- a single H adatom on bare ZrN(100): r2SCAN+rVV10 (remark: the program warned about an electronic state) shortest distance to an Zr atom at the most stable adsorption site 1.94 Å, zad − z_top(clean) at the lowest-energy site 2.03 Å, Bader charge in the ground-state adsorption site -0.64 e, unsigned Hirshfeld spin moment of the adatom in its ground-state adsorption site 0.00 μB